Computed values

Formula	Symmetry	System	Functional	Remark	Result	observed
Cs3NbO8	I-42m	neutral F interstitial, 24-atom cell	r²SCAN	-	greatest distance moved by any host atom 1.909 Å	-
Zr2PdZn2	P4/mbm	-	GGA-PBEsol	-	calculated E_gap 0.0 eV	-
Hf₈Ni₄AsP₃	Cm	-	OFR2	doubtful: it includes the strain energy of another functional's geometry	E_form -1.0 eV per atom	-
MgGa2	-	(0001) film, about 10 Å thick	TASK	doubtful	density of states within about 0.2 eV of the Fermi energy 0.322 states/eV per atom	-
wolframite-type GaNbO₄	-	(010) slab, 5.6 Å film	HSE06	doubtful: the cells may differ in a second way, such as a distortion that only some of them made, so their differences needn't come from the stated change	calculated E_gap 5.3 eV	-
Ir₃Ga₂Al	P4/mmm	-	GGA-PBEsol	-	elastic stiffness constant C33 306.1 GPa; elastic stiffness constant C44 85.65 GPa; ν_VRH 0.365; polycrystalline longitudinal elastic wave velocity vl 4.765 km s⁻¹; aggregate shear-wave velocity VS 2.197 km s⁻¹; Debye temperature from elastic constants 308.5 K	-
Cs₃K₂RbS₆	Imm2	-	MACE-MPA-0 (machine-learned potential)	doubtful: it relaxed to a cell whose proportions differ from the given one's by over 8%	arithmetic mean of the Voigt and Reuss shear moduli 5.31 GPa; Hill-averaged Young's modulus 14.20 GPa; maximum zone-centre vibrational frequency of the computational cell 486.5 cm-1; enthalpy of mixing ΔH_mix from the Imm2 end members CsRbS₂ and CsKS₂ -0.162 meV/atom; ν_VRH 0.339; polycrystalline longitudinal elastic wave velocity vl 2.884 km s⁻¹	-
BeZn₄Te₅	I4̄	-	rSCAN	doubtful: it includes the strain energy of another functional's geometry	E_form -0.5 eV per atom	-
ordered W₀.₅Mo₁.₅N	P4̄m2	neutral molybdenum vacancy (site 3 of 3), 24-atom cell	r²SCAN	-	density of states within about 0.4 eV of the Fermi energy 0.528 states/eV per atom	-
BaCa₃Pd	I4mm	-	GGA-PBEsol	-	arithmetic mean of the Voigt and Reuss shear moduli 11.19 GPa; Hill-averaged Young's modulus 28.15 GPa; elastic stiffness constant C11 44.89 GPa; elastic stiffness constant C12 12.79 GPa; elastic stiffness constant C13 9.80 GPa; elastic stiffness constant C33 26.34 GPa	-
Rb₂SSe₂	Cmc2₁	-	GGA-PBEsol	-	aggregate shear-wave velocity VS 1.463 km s⁻¹; Debye temperature from elastic constants 152.7 K	-
ZnIn₂SiO₆	R3̄	tin dopant on a silicon site, 1 in 4	HSE06	-	calculated largest eigenvalue gap in the neighborhood of the Fermi level 3.097 eV; calculated energy gap between occupied and unoccupied states 3.097 eV	-
InGa₇Se₆S₂	P3m1	zinc dopant on an indium site, 1 in 4	HSE06+D3(BJ)	-	calculated largest eigenvalue gap in the neighborhood of the Fermi level 1.399 eV; calculated energy gap between occupied and unoccupied states 0.000 eV	-
AuInSb	F4̄3m	(110) slab, 7.1 Å film	r2SCAN+SOC	-	electron work function 4.5 eV	-
Cu6Zn	R-3	(10-11) surface, 12.7 Å film	GGA-PBEsol	-	density of states within about 0.2 eV of the Fermi energy 0.313 states/eV per atom	-
Sc₂Ga₃AlN₆	C2/m	-	GW (G0W0@PBEsol)	-	calculated E_gap 2.9 eV	-
V₃Mo₂Sn	Cmmm	-	GGA-PBEsol	-	calculated E_gap 0.0 eV	-
chalcopyrite CdSiAs₂	-	-	HSE06	-	calculated largest eigenvalue gap in the neighborhood of the Fermi level 1.439 eV; calculated energy gap between occupied and unoccupied states 1.439 eV	band gap = 1.55 eV (chalcopyrite)
Sn₄GeC₃	Cm	-	GGA-PBEsol	-	E_form 0.7 eV per atom	-
LiFeC₂O₆	R3̄	sulfur dopant on an oxygen site, 1 in 24	GGA-PBEsol	not the ground state	substitution energy 3.5 eV	-
MnZnTi₂O₆	R3	neutral zinc vacancy, 40-atom cell	r²SCAN	-	average outward movement of the atoms coordinating the defect site 0.164 Å; greatest distance moved by any host atom 0.207 Å	-
BaPdZnAl	R3m	(112̄0) slab, 8.7 Å film	TASK	doubtful	density of states within about 0.2 eV of the Fermi energy 0.616 states/eV per atom	-
Mg2ZrO4	Fd-3m	neutral Mg-on-Zr antisite, 28-atom cell	MS-PBEl	-	M_tot per cell 2 μB; maximum site-projected spin moment 0.371 μB	-
Sc₄Ru₃Fe	I4/mmm	(100) slab, 4.5 Å film	HSE06	doubtful	density of states within about 0.2 eV of the Fermi energy 0.484 states/eV per atom; spin polarization P close to the Fermi level -14.48 %	-